ordered CdS₀.₅Se₀.₅ (space group No. 156), (11-20) facet, 4.2 Å thick / HSE06@PBE / CBM depth below vacuum 3.5 eV
ilmenite-type MgGeO₃, (10-11) facet, 8.2 Å thick / GGA-PBEsol / CBM depth below vacuum 3.6 eV
ordered In₀.₅Al₀.₅N (space group No. 160), (11-20) facet, 8.3 Å thick / GGA-PBE / CBM depth below vacuum 4.3 eV
Sb₂Se₃ (space group No. 62), 2D sheet, 2-layer-thick film / LDA / CBM depth below vacuum 4.6 eV [observed: Sb2Se3 (Pnma): electron affinity 4.15 eV]
LuScNi2Sb2 (space group R3m), (11-20) surface, 8.6 Å film / r²SCAN / CBM depth below vacuum 3.6 eV
AlLaO₃ (space group No. 140), (100) facet, 8.1 Å thick / GGA-PBE / CBM depth below vacuum 2.4 eV
1T-SnSe₂, 2D sheet, 4-layer-thick film / r2SCAN+rVV10 / CBM depth below vacuum 5.4 eV [observed: SnSe2 (P-3m1): electron affinity 5.18 eV (n-type)]
monoclinic TaLaO₄, (001) facet, 3.8 Å thick / LDA / CBM depth below vacuum 1.9 eV
rock salt ZnO (space group No. 225), (110) facet, 6.0 Å thick / PBEsol+D3(BJ) / CBM depth below vacuum 4.9 eV [observed: ZnO (P63mc): electron affinity 4.35 eV (approximate)]
SnKCsCl₆ (space group No. 216), (110) facet, 7.4 Å thick / PBE+D3(BJ) / CBM depth below vacuum 4.5 eV
MgZnO2 (space group P3m1), (11-20) surface, 4.9 Å film / optB86b-vdW / CBM depth below vacuum 3.6 eV
thortveitite-type Cd₂As₂O₇ (space group No. 12), (110) facet, 10.9 Å thick / PBE+D3 / CBM depth below vacuum 5.3 eV
ordered Ga₀.₈Al₀.₂As (space group No. 8), (11-20) facet, 8.1 Å thick / MS2 / CBM depth below vacuum 4.0 eV
SnGeS4 (space group P2/m), sheet, 1 layer / r²SCAN / CBM depth below vacuum 5.5 eV
AlGa₂P₂Sb, slab model of the (11-20) surface, approximately 8 Å thick, indexed in the ordered unit cell, with As on the outermost Sb sites / GGA-PBE / CBM depth below vacuum 4.0 eV
CuScS₂ (space group No. 156), (11-20) facet, 7.4 Å thick / GGA-PBEsol / CBM depth below vacuum 3.6 eV
GaInPAs (space group No. 156), (11-20) facet, 4.1 Å thick / PW91 / CBM depth below vacuum 3.6 eV
In2O3 (space group C2/m), (100) surface, 5.8 Å film / r2SCAN+D3(BJ) / CBM depth below vacuum 5.3 eV [observed: In2O3 (Ia-3): electron affinity 4.5 eV]
GeC, sheet / GGA-PBEsol / CBM depth below vacuum 2.8 eV
ScLiS₂ (space group No. 187), (11-20) facet, 8.7 Å thick / r²SCAN / CBM depth below vacuum 3.4 eV
cuprite-type Ag₂O, (111) facet, 5.4 Å thick / r²SCAN / CBM depth below vacuum 4.5 eV
ferroelectric LiNbO3 (space group R3c), (11-20) surface, 5.1 Å film / GGA-PBEsol / CBM depth below vacuum 2.8 eV [observed: LiNbO3 (R3c): electron affinity 1.5 eV]
CdCl₂ (space group No. 166), 2D sheet, 2-layer-thick film / LDA / CBM depth below vacuum 4.7 eV
wurtzite MgTe, (11-20) facet, 9.2 Å thick / GGA-PBE / CBM depth below vacuum 3.2 eV